First-principles data

scheelite-type VYO4 [#88], +1% uniaxial strain along [001]
functional: DFT-LDA
strain-induced change in total energy: 0.627 meV/atom
uniaxial stress (tension positive): 1.767 GPa

Al4InN2P3 [#160], +1% biaxial strain in the (10-10) plane
functional: SevenNet-l3i5 (machine-learned potential)
strain-induced change in total energy: 1.380 meV/atom
average in-plane stress (σ_xx + σ_yy)/2 (tensile > 0): 1.305 GPa

Al6Cu2RhPt3 [#107], +2% biaxial strain in the (001) plane
functional: DFT (PBEsol)
remark: doubtful
strain-induced change in total energy: 6.059 meV/atom

TiCu4Te4 [#121], -0.75% uniaxial strain along [110]
functional: DFT (PBEsol)
strain-induced change in total energy: 0.331 meV/atom
uniaxial stress (tension positive): -0.618 GPa